First-principles data

the study of a defect in HSE06 (with r2SCAN+rVV10's lattice and size correction) run on Cs2CaP2S6 (P21/c), Cl on S's site finished: E_C − E_D of the dopant (HSE06) = 2.36 eV, defect acceptor ionization energy E_A − E_V calculated with HSE06 = 1.79 eV, min(E_T − E_V, E_C − E_T) for the deepest defect level in HSE06 = 1.79 eV